Computed values

With transition-state theory on r2SCAN+rVV10, we obtain for the reaction O-[C4H12NSi]* + HfCp2Cl2 → O-Hf(C5H5)2Cl* + [C4H12NSi]Cl (HfCp2Cl2 = dichlorobis(cyclopentadienyl)hafnium) at a full inhibitor layer of bis(dimethylamino)dimethylsilane (bound by SiMe2(NMe2)2 + H* → SiC4H12N* + C2H7N; 1.7 per nm²) on amorphous HfO₂ with 6.7 OH per 100 Å² of surface (1.19 nm² cell, gas at 10 Pa) (remark: not checked against measurements; from a constrained structure, not a true saddle; one patch of a glass that a learned potential made; with estimated vibrations) a log10 of the prefactor of the reaction from the adsorbed state in s⁻¹ (250 °C) of 13.4 and a log10 of the rate constant of the reaction from the adsorbed state in s⁻¹ (250 °C) of -23.0.
With PBEsol on r2SCAN geometries, we obtain for vacancy-mediated migration of palladium in titanium disilicide [Fddd, No. 70] (on Si's site, paired with a vacancy of Si, axes a < b < c, rich limits set by the pure elements or spontaneous vacancies, ignoring other compounds) (remark: the same calculation in r2SCAN missed its lab check; an upper bound; diffusion in real samples may be far faster) an activation energy of diffusion with equilibrium vacancies (Ti-rich) of 2.29 eV and an activation energy of diffusion with equilibrium vacancies (Si-rich) of 3.30 eV.
With optB88-vdW//rev-vdW-DF2, we obtain for the bond scission of adsorbed CHCHCO that gives CCHCO* and H* on cobalt (0001) (remark: the same calculation in rev-vdW-DF2 missed its lab check) an activation barrier from the adsorbed reactant of 0.58 eV.
With r2SCAN on r2SCAN+rVV10 geometries, we obtain for the reaction Si-H + NH3 → Si-NH2 + H2 of one molecule with one Si-H bond in hydrogenated amorphous silicon carbonitride (a-SiCN:H, 39 at.% H, Si₃₆N₂₂C₂₈H₅₄ cell) (at one 1.49 Å bond picked as typical, with the attacked Si bonded to 2 H and 2 C, and the leaving H to 1 Si) (remark: barely checked against measurements; the glass is a bond-switching model; probably about 0.2 eV too low, to judge by coupled cluster on molecules) an activation barrier (from the molecule's lowest state beside the bond) of 2.02 eV.
With r2SCAN+rVV10, we obtain for the reaction Hf(MeCp)2Me(OMe) → Hf(MeCp)2(OMe)* + Me* (Hf(MeCp)2Me(OMe) = methoxo(methyl)bis(methylcyclopentadienyl)hafnium) at a full inhibitor layer of butanal (bound by butanal → C4H7O* + ½ H2; 3.8 per nm²) on bare Ru(0001) (1.57 nm² cell) (remark: not checked against measurements) a transition-state energy (relative to the separated reactants) of 0.78 eV, an activation barrier (from the adsorbed state) of 1.63 eV and a shift of the transition-state energy by the inhibitor (inhibited less uninhibited surface, each at its best site) of 2.49 eV.
With DFT (r2SCAN), we obtain for a Zn atom (bonded to 4 O; to 5 O without the defect; 3.94 Å from the defect) at an O vacancy (charge 0; the missing O was bonded to 1 In and 4 Zn; nearest metals Zn at 1.7 Å, Zn at 1.7 Å, In at 2.3 Å, Zn at 2.3 Å and Zn at 2.4 Å) in amorphous ternary oxide containing indium and zinc in a mole ratio of 1 to 5 (remark: such values missed their lab check; a learned potential made the glass; it may ionize in a larger cell) a quadrupole coupling C_Q of ⁶⁷Zn of -12.3 MHz and a field-gradient asymmetry η of 0.85.
Calculations on single Pt adatom on a free-standing pristine GaSe monolayer with RPBE on r2SCAN+rVV10 geometries (remark: the same calculation in r2SCAN+rVV10 missed its lab check) yield a binding energy (at its deepest site, against the free atom, positive if bound) of 4.43 eV and an energy relative to the free atom (at the transition state for passing through) of -2.36 eV.
With scalar-relativistic r2SCAN, we obtain for a single gas-phase pair of neutral Ga and Au atoms (lowest electronic state found, spin-unrestricted) a net number of unpaired spins (0.8 Å apart) of 2, a net number of unpaired spins (0.9 Å apart) of 2, a net number of unpaired spins (1 Å apart) of 2, a net number of unpaired spins (1.1 Å apart) of 2, a net number of unpaired spins (1.2 Å apart) of 2 and a net number of unpaired spins (1.3 Å apart) of 0.00.
With DFT (r2SCAN), we obtain for nitrogen incorporated in place of oxygen in an amorphous In-Ga-O network (In-to-Ga ratio of 1 to 5) (at an O site originally bonded to Ga at 1.82 Å, Ga at 1.85 Å, In at 2.13 Å) (remark: a learned potential made the glass; not checked against measurements, and a related check on crystals missed; one site in one model) a transition level above valence band (+1/-1) of 0.82 eV.
Calculations on the reaction Si-N + CH3OH → Si-OCH3 + H-N of one molecule with one Si-N bond in a-SiN:H with 20 at.% H (Si₄₄N₆₂H₂₆ model) (at one 1.76 Å bond picked as typical, with the attacked Si bonded to 4 N, and the leaving N to 3 Si at angles of 120° and 122° to the bond) with rev-vdW-DF2 on r2SCAN+rVV10 geometries (remark: barely checked against measurements; the glass is a bond-switching model; probably about 0.2 eV too low, to judge by coupled cluster on molecules; the highest of 2 saddles; the attacked bond doesn't fully break; includes a lasting rearrangement of the glass; a higher saddle may lie on the way) yield a transition-state energy (relative to the free gas and the empty glass) of 3.38 eV.
With r2SCAN on HSE06 geometries, we obtain for a platinum-on-silicon substitution (PtSi) in β-silicon nitride (charge +1, spin 1/2, about Cs symmetry, nucleus: Si with 4 N at 1.72 to 1.73 Å, 3.15 Å from the atom with the most spin, mean of 2 alike) a net spin on the atom (in its Voronoi cell) of 0.007 electrons.
With rev-vdW-DF2//r2SCAN+rVV10, we obtain for the reaction O-H* + Ti(NMe2)4 → O-Ti(NMe2)3* + HNMe2 (Ti(NMe2)4 = tetrakis(dimethylamido)titanium) on amorphous SiO₂ with 4.1 OH per 100 Å² of surface (1.45 nm² cell) (remark: r2SCAN+rVV10 missed its lab check on barriers; a higher saddle may lie on the way; an unconfirmed saddle; one patch of a glass that a learned potential made; the saddle may be that of another motion; the slab has a lower form) a transition-state energy (relative to the separated reactants) of -1.20 eV and a largest barrier from a minimum on the path itself of 0.03 eV.